{"formula": "gaseous CoCp(CO)(py)⁺", "case": "doublet, cation of: carbonyl(cyclopentadienyl)(pyridine)cobalt", "xc": "ωB97X-D3(BJ)", "carbonyl ligand Hirshfeld spin population": 0.00, "Hirshfeld spin population on the pyridine ligand": 0.01}